According to GGA-PBE, a neutral carbon vacancy (VC) (site 1 of 3) in LiBC₅ (Amm2) (28-atom supercell) has a N(E) within ~0.4 eV of EF of 0.098 states/eV per atom.
At the LDA level, IrO₂ (P4₂/mnm) shows a N(E) within ~0.4 eV of EF of 0.477 states/eV per atom.
According to r²SCAN, Zr₂Sc₄VTe₂ (Amm2) has a N(E) within ~0.4 eV of EF of 0.745 states/eV per atom and an E_mix (ref. Zr₆VTe₂ and Sc₆VTe₂, both P6̄2m) of -31.18 meV per atom.
At the GGA-PBE level, ordered Sr₀.₇₅Ca₀.₂₅Mg₂ (P3m1) (remark: doubtful) shows a N(E) within ~0.4 eV of EF of 0.770 states/eV per atom.
According to GGA-PBE, a neutral aluminum antisite on the rhenium site (AlRe) in Re₂Al (I4/mmm) (27-atom supercell) has a N(E) within ~0.4 eV of EF of 0.428 states/eV per atom.
According to LDA, SnPtSe₄ (P3̄m1) has a N(E) within ~0.4 eV of EF of 0.155 states/eV per atom.
At the r²SCAN level, alpha-Ta₂C (P3̄m1) shows a N(E) within ~0.4 eV of EF of 0.222 states/eV per atom.
At the GFN1-xTB (tight binding) level, a neutral C-on-Si antisite (site 4 of 4) in MoSi4C5 (R3m) (40-atom cell) shows a N(E) within ~0.4 eV of EF of 0.202 states/eV per atom.